crystal, system, method, remark, result
gas-phase oxidative addition Rh(EtCp)(CO) + HI → RhH(EtCp)I(CO), -, ωB97X-D3(BJ), -, charge on the rhodium centre in the product by Hirshfeld partitioning 0.28 e
amorphous In-Ga oxide (In:Ga = 2:1), "O atom (bonded to 4 In; 2.22 Å from the defect) at an O vacancy (charge +2; the missing O was bonded to 2 In and 1 Ga; nearest metals Ga at 2.6 Å, In at 2.6 Å, In at 2.8 Å, In at 3.2 Å and In at 3.4 Å)", r²SCAN, "not checked against measurements; a learned potential made the glass; includes a lasting rearrangement of the glass; without the cell's charged background, about 0.2 eV higher per unit of positive charge; with the core hole its sign may differ", "O 1s binding energy shift in the initial-state approximation, relative to the O mean in the pristine film 0.52 eV; initial-state ΔBE(O 1s) vs. the same atom without the defect 0.31 eV"
layered hexagonal (held flat) Al0.67Sc0.33N with C on 2.08% of the anion sites and O on 2.08% of the anion sites, "stress-free, one quasi-random Al32Sc16CN46O cell", HSE06 on r2SCAN+rVV10 geometries, not checked against measurements, valence band offset relative to the wurtzite phase (anion-aligned) 0.93 eV; CBM relative to wurtzite CBM (aligned at the anions) -0.48 eV
β-Si3N4(0001) with 6.0 NH2 and 6.0 NH per nm², "reaction N-SiH2(NEt2)* + NH2 → N-SiH(NH2)(NEt2)* + H (ligand's substitution by a radical; following N-H* + SiH2(NEt2)2 → N-SiH2(NEt2)* + HNEt2; the grafted Si is bonded to one NH of the surface), 1.50 nm² cell", HSE06-D3(BJ)//r2SCAN+rVV10 with a ωB97M-V cluster correction, not checked against measurements; an electron probably moves on adsorption; the surface has already gained unpaired spins, "adsorption energy before reaction, E(adsorbed) − E(separated) -0.47 eV"